Calculated properties

Within r2SCAN+U, Cs2UI4Cl2 [C2/m] is found to have a site-projected magnetic moment of U of 1.90 Bohr magnetons and a site-projected magnetic moment of Cl of -0.04 Bohr magnetons.

Within r²SCAN, Co2 Ga1 Ge1 [Fm-3m] is found to have a site-projected magnetic moment of Co of 0.83 Bohr magnetons.

Within r²SCAN, Pd14 Sc1 V1 [P4/mmm] is found to have a site-projected magnetic moment of V of 1.63 Bohr magnetons.

Within r2SCAN+U, Ba2AgNi3F12 [C2/m] is found to have a site-projected magnetic moment of Ag of -0.55 Bohr magnetons.

Within r2SCAN+rVV10, C24H40CoN2Si2 [P-1] is found to have a site-projected magnetic moment of Co of 0.81 Bohr magnetons.

C7H7ClCoN2O4 [C2/c] was studied in r2SCAN+rVV10, where its site-projected magnetic moment of Co equals 2.56 Bohr magnetons and its site-projected magnetic moment of Cl equals 0.08 Bohr magnetons.

Within r²SCAN, Co1 Cr4 Ni1 S8 [F-43m] is found to have a site-projected magnetic moment of Ni of -1.33 Bohr magnetons, a site-projected magnetic moment of Co of -2.28 Bohr magnetons and a site-projected magnetic moment of Cr of 2.67 Bohr magnetons.

Within r2SCAN+rVV10, K2 La2 Pa1 Se6 [C2/m] is found to have a site-projected magnetic moment of Pa of 0.96 Bohr magnetons.

Within r²SCAN, Co1 Fe5 [Cmmm] is found to have a site-projected magnetic moment of Co of 1.92 Bohr magnetons.

Fe2 Ni1 Pt3 [Cmmm] was studied in r²SCAN, where its site-projected magnetic moment of Fe equals 3.41 Bohr magnetons and its site-projected magnetic moment of Ni equals 0.94 Bohr magnetons.

F8 K2 Np1 Tl1 [I-4m2] was studied in r²SCAN, where its site-projected magnetic moment of Np equals 1.83 Bohr magnetons.

Within r2SCAN+U, Bi1 Ce1 Cl2 O2 [P4mm] is found to have a site-projected magnetic moment of Ce of 0.94 Bohr magnetons.

Within r²SCAN, Hf2VNi9 [P4/mmm] is found to have a site-projected magnetic moment of V of 1.12 Bohr magnetons.

Br6 Gd1 Li1 Rb2 [Fm-3m] was studied in r2SCAN+rVV10, where its site-projected magnetic moment of Gd equals 6.96 Bohr magnetons.

Within r2SCAN+U, Bi2 Fe1 Ir1 O8 [Cmmm] is found to have a site-projected magnetic moment of Fe of 3.93 Bohr magnetons and a site-projected magnetic moment of Ir of -0.53 Bohr magnetons.

Within r²SCAN, Al1 Fe1 Ni6 [P4/mmm] is found to have a site-projected magnetic moment of Fe of 3.20 Bohr magnetons and a site-projected magnetic moment of Al of -0.04 Bohr magnetons.

Within r2SCAN+rVV10, Cl7 K2 Pu2 [Cmmm] is found to have a site-projected magnetic moment of Pu of 5.14 Bohr magnetons.

Within r²SCAN, Ir6 Ni5 W1 [Immm] is found to have a site-projected magnetic moment of W of -0.03 Bohr magnetons.

Co2 Cs3 F9 [C2/c] was studied in r2SCAN+U, where its site-projected magnetic moment of Co equals 3.06 Bohr magnetons.

Within r²SCAN, Mn8 Mo1 Zr3 [P1] is found to have a site-projected magnetic moment of Mo of 0.15 Bohr magnetons.

Ag6 F12 Pb1 [R-3] was studied in r²SCAN, where its site-projected magnetic moment of Ag equals 0.22 Bohr magnetons.

C1 Ge1 Ti1 V1 [P63mc] was studied in r²SCAN, where its site-projected magnetic moment of V equals 0.39 Bohr magnetons and its site-projected magnetic moment of C equals -0.03 Bohr magnetons.

Within r²SCAN, Mn1 Mo1 Ni14 [P4/mmm] is found to have a site-projected magnetic moment of Mn of 3.67 Bohr magnetons.

Within r²SCAN, Ni3 Pt1 [Pmmm] is found to have a site-projected magnetic moment of Pt of 0.37 Bohr magnetons.

Within r²SCAN, Co1 Ge2 Ni1 Y1 [I-4m2] is found to have a site-projected magnetic moment of Co of 1.24 Bohr magnetons and a site-projected magnetic moment of Ni of 0.28 Bohr magnetons.

K1 Np2 Se6 [Immm] was studied in r2SCAN+rVV10, where its site-projected magnetic moment of Np equals 3.43 Bohr magnetons.

Fe2PtAu [Pmmm] was studied in r²SCAN, where its site-projected magnetic moment of Fe equals 3.21 Bohr magnetons, its site-projected magnetic moment of Pt equals 0.40 Bohr magnetons and its site-projected magnetic moment of Au equals 0.09 Bohr magnetons.

Within r2SCAN+U+rVV10, Cl6 Cr1 Pa1 [C2/m] is found to have a site-projected magnetic moment of Cr of 3.44 Bohr magnetons and a site-projected magnetic moment of Pa of 0.97 Bohr magnetons.

CrMnCo2 [P4/mmm] was studied in r²SCAN, where its site-projected magnetic moment of Cr equals 1.57 Bohr magnetons, its site-projected magnetic moment of Mn equals 3.06 Bohr magnetons and its site-projected magnetic moment of Co equals 1.29 Bohr magnetons.

Within r2SCAN+U, In1 O5 V2 [Cmcm] is found to have a site-projected magnetic moment of V of 1.17 Bohr magnetons.

Within r²SCAN, ordered Sc3In1.5Ga0.5 [P21/m] is found to have a site-projected magnetic moment of Ga of -0.06 Bohr magnetons.

Co3Cr(PO4)4 [Pm] was studied in r2SCAN+U, where its site-projected magnetic moment of Cr equals -2.38 Bohr magnetons.